* Ge2SbGaTe5 (space group P3m1), phosphorus-on-tellurium substitution (next to 3 Ge and 3 Sb), 5% P substitution: vdW-DF-cx N(E) within ~0.4 eV of EF 0.319 states/eV per atom